formula & case & method & remark & result \\
\hline
β-Si$_{3}$N$_{4}$(0001) carrying 6.0 Si–H/nm² and 6.0 NH/nm² & one impact of a neutral 50 eV Ar atom, incidence: normal, impact parameters: 0.10 Å (H, 0.6 Å above origin) and 0.53 Å (N, 0.2 Å below origin), slab temperature: 0 K, depth origin: topmost host atom, positive downward & r²SCAN molecular dynamics & one trajectory, not a mean & kinetic energy carried by the projectile 0.8 fs into the trajectory 50.03 eV; kinetic energy carried by the projectile 5 fs into the trajectory 49.95 eV; kinetic energy carried by the projectile 9.2 fs into the trajectory 48.94 eV; kinetic energy carried by the projectile 13.4 fs into the trajectory 42.46 eV; kinetic energy carried by the projectile 16.6 fs into the trajectory 32.58 eV; kinetic energy carried by the projectile 18.1 fs into the trajectory 28.22 eV \\
Fe_5 adsorbed on TMS-functionalized α-cristobalite SiO$_{2}$(101) (2.4 O-TMS and 2.4 OH groups per nm²) & lowest-energy isomer identified, without surface reaction & rev-vdW-DF2 & the same calculation in r2SCAN+rVV10 missed its lab check; may include a change of the surface itself; an atom lies within the surface; rests on an intact structure that is metastable against reacting with the surface & energy per atom above the bulk-metal reference 2.37 eV; cluster binding energy per atom with respect to atoms in vacuum (> 0 if bound) 2.66 eV; dissociation energy into adsorbed 3-atom and 2-atom clusters 3.62 eV \\
reaction of the F⁻ anion with GeH$_{2}$(SiH$_{3}$)–SiH$_{3}$ (model compound for SiGe) that cleaves the Ge–Si linkage in water & microsolvated with 1 extra H2O, 1 mol·L⁻¹ etchant, adduct-free direct route & PBE0-D3(BJ)/SMD//B3LYP-D4 & this method missed its lab check; with so few waters the separated reactants lie too high, so the etchant seems too reactive & ΔG(separated reactants → reactant complex) at 25 °C 29.1 kJ mol⁻¹; Gibbs energy of the first transition state relative to the separated reactants (Ge-F forms, Ge-O forms and Ge-Si breaks, 25 °C) 133.0 kJ/mol; ΔG(INT) relative to isolated reactants (bond cleaved, new group on central atom, T = 25 °C) 130.2 kJ mol⁻¹; G(TS2) − G(separated reactants) for H transfer at 25 °C 137.2 kJ mol⁻¹; Gibbs energy ΔG of the post-reactive complex relative to the reactants at infinite separation (25 °C) 53.0 kJ mol⁻¹ \\
hexagonal lanthanum sesquioxide & Ge$_\text{La}$ defect, overall spin moment 1 μB when the defect charge is 0, 0 μB when it is -1, metastable arrangement when it is -1 & HSE06 + one-dimensional multiphonon theory & one charge is never the lowest (negative U); one vibration describes it poorly; depends on where the coupling is taken; such values missed their lab check badly, and real capture can be far faster & electron capture cross-section σ$_{n}$ at room temperature via direct multiphonon emission, defect charge q = 0 before capture 5.1e-17 cm²; electron capture cross-section σ$_{n}$ at 150 K via direct multiphonon emission, defect charge q = 0 before capture 3.9e-17 cm²; electron capture cross-section σ$_{n}$ at 450 K via direct multiphonon emission, defect charge q = 0 before capture 7e-17 cm²; electron capture coefficient C$_{n}$ at room temperature by direct multiphonon capture, initial charge state 0 5.8e-10 cm³/s; activation energy of the electron capture cross-section near 300 K, charge state 0 0.02 eV \\
o-phase Hf$_{0.5}$Zr$_{0.5}$O$_{2}$ with W(001) top and bottom electrodes and 6.0 added O per nm² & O atom (bonded to 2 Hf at 2.12 to 2.23 Å and 2 Zr at 2.20 to 2.33 Å; 3.2 Å from the defect's centre; 4.0 Å into the orthorhombic Hf0.5Zr0.5O2 from the electrode's outer plane that the polarization points towards) at interstitial O (1.9 Å into the orthorhombic Hf0.5Zr0.5O2 from the electrode's outer plane that the polarization points towards) in a stack & LAK ΔSCF on r²SCAN geometries & atoms' shifts narrowly missed their lab check; one small model of the interface; the stack has a lower, rebuilt form; includes a wider rearrangement of the stack; the shift's zero is unsure by a few tenths of an eV & O 1s XPS shift relative to the mean line of pristine orthorhombic-phase Hf$_{0.5}$Zr$_{0.5}$O$_{2}$, 3 to 5.5 Å from the metal -0.09 eV \\
cassiterite (tin(IV) oxide) & Ga$_\text{Sn}$-N$_\text{O}$ complex, charge -1, spin 1/2, about C2v symmetry, nucleus: O with 3 Sn at 2.05 to 2.07 Å, 3.22 Å from the atom with the most spin, mean of 2 alike & r²SCAN on HSE06 geometries & - & ¹⁷O quadrupole coupling constant 6.09 MHz; spin-up minus spin-down electron count in the atom's Voronoi cell -0.004 electrons \\
bond scission of adsorbed Al(C$_{2}$H$_{5}$)F$_{2}$ that gives AlF$_{2}$* and C$_{2}$H$_{5}$* on the Al-terminated (100) surface of NiAl & - & harmonic transition-state theory on RPBE//rev-vdW-DF2 & - & log₁₀ of the forward rate constant k$_{f}$ (s⁻¹) at 200 °C 5.3; log₁₀ of the forward rate constant k$_{f}$ (s⁻¹) at 300 °C 6.6; log₁₀ of the forward rate constant k$_{f}$ (s⁻¹) at 400 °C 7.4; log10 of the reverse rate coefficient in s⁻¹ per surface site at 300 °C, for unit coverages of the reacting species 6.6; log10 of the fraction of gas-phase collisions with the surface that lead to reaction at 300 °C 0.0 \\
loss of one I atom from adsorbed CH$_{3}$CH$_{2}$I to the Ru(0001) surface, leaving C$_{2}$H$_{5}$* and I*, at a chlorine precoverage of 5.9 atoms per nm² & surface cell area 1.02 nm² & harmonic transition-state theory on r²SCAN+rVV10//rev-vdW-DF2 & the same calculation in rev-vdW-DF2 missed its lab check on clean surfaces' barriers & log₁₀ of the forward rate constant k$_{f}$ (s⁻¹) at 200 °C 1.7; log₁₀ of the forward rate constant k$_{f}$ (s⁻¹) at 300 °C 3.6; log₁₀ of the forward rate constant k$_{f}$ (s⁻¹) at 400 °C 5.0; log10 of the reverse rate coefficient in s⁻¹ per surface site at 300 °C, for unit coverages of the reacting species -4.2 \\
HfF$_{4}$($\bar{1}$11) & reaction HfCl4* → Hf vacancy + HfCl4(g) at a top Hf atom (originally bonded to 6 F), 1.78 nm² surface cell & ωB97M-V//r²SCAN+rVV10 & not checked against measurements; a state may be metastable & E$_{des}$ of the etch product 1.97 eV \\
amorphous oxide with a metal composition of In:Ga:Zn = 2:1:3 & Zn atom (bonded to 3 O and 1 H; to 4 O without the defect; 1.73 Å from the defect) at an O vacancy holding one H (charge -1; as H on metal; the missing O was bonded to 1 Ga and 3 Zn; nearest metals Ga at 1.8 Å, Zn at 1.9 Å, Zn at 2.5 Å, Zn at 2.9 Å and Zn at 3.3 Å) & LAK on r²SCAN geometries & such values missed their lab check; a learned potential made the glass; it may ionize in a larger cell; metals trap two of the electrons, and in HSE06 such forms are almost never as stable as charge +1; the sign means little, as η is near 1 & C_Q (e²qQ/h) of ⁶⁷Zn -15.0 MHz \\
clean TiN(100) slab & etch step *NH2 + *NH → *N + NH3(g) (NH3 forming from NH2 and a neighbouring NH; once the site has reacted with 3 HF), 1.16 nm² surface cell & RPBE//r²SCAN+rVV10 & not checked against measurements; other bonds change too; the initial surface may have a lower form; the reference surface relaxed to a lower form & reaction energy to the separated products, at the best site found -0.02 eV \\
bare (111)-oriented palladium surface & ordered monolayer of the phosphonic acid C8H19O3P (R-PO(OH)2 → RPO3H* + ½ H2, R = octyl), grafting density 5.09 molecules/nm², 1 per simulation cell & optB88-vdW on rev-vdW-DF2 geometries & not checked against measurements; r2SCAN+rVV10's magnetism here may be an artefact; noisy by about 0.05 eV & work function Φ of the uncoated substrate 5.59 eV \\
hydroxylated monoclinic HfO$_{2}$($\bar{1}$11) with 2.3 terminal and 2.3 bridging OH/nm² & reaction O-H* + Mo(NtBu)2(NMe2)2 → O-Mo(NtBu)2(NMe2)* + HNMe2 (first ligand exchange), 1.31 nm² surface cell & r²SCAN+rVV10 & this method missed its lab check on barriers; no saddle was found; the barrier from the intact adsorbed state is unknown; the path ends above the lowest product, and the step's own rise may be far lower & overall energy barrier including desorption (largest rise from any state to a later one) 0.92 eV \\
amorphous indium zinc oxide with an atomic In:Zn ratio of 2:1 & O atom (neighbours In at 2.08 Å (which has 6 O), In at 2.08 Å (6 O), In at 2.15 Å (6 O); 3.44 Å from the defect) at an O vacancy holding one H (charge +1; as H on metal; the missing O was bonded to 3 In; nearest metals In at 2.0 Å, In at 2.3 Å, In at 3.4 Å, In at 3.6 Å and In at 3.8 Å) & r2SCAN & not checked against measurements; a learned potential made the glass; without the cell's charged background, about 0.2 eV higher per unit of positive charge; with the core hole its sign may differ & initial-state chemical shift of the O 1s binding energy from its mean in the defect-free film -0.47 eV; initial-state O 1s core-level binding energy shift relative to the same atom in the defect-free structure -0.16 eV \\
V_N near the a-Al$_{2}$O$_{3}$/a-Si$_{3}$N$_{4}$ interface & 0.3 Å into the amorphous Si3N4 from interface 1, total charge +1, reaction: among the atoms of the N vacancy + H2, a step that breaks Si-Si, Al-O, Al-O and H-H and forms Si-H, Si-H, Al-O and Al-H & r2SCAN & one path at one site in one model; a more direct path may be much lower; not checked against measurements & forward activation energy 0.74 eV; energy of the transition state relative to the final state 1.17 eV \\
amorphous oxide with a metal composition of In:Ga:Zn = 1:1:4 & O atom (neighbours Ga at 1.90 Å (which has 4 O), Ga at 1.93 Å (4 O), Zn at 2.04 Å (4 O), In at 2.33 Å (5 O); 3.16 Å from the defect) at an O vacancy (charge 0; the missing O was bonded to 2 In and 2 Zn; nearest metals In at 1.5 Å, Zn at 1.8 Å, Zn at 2.2 Å, Ga at 3.0 Å and In at 3.1 Å) & r²SCAN with a full core hole & such values missed their lab check; a learned potential made the glass & O K-edge NEXAFS onset shift referenced to the same atom without the defect 0.86 eV; centre-of-gravity shift of the O K-edge absorption spectrum with respect to the same atom in the defect-free cell 0.29 eV \\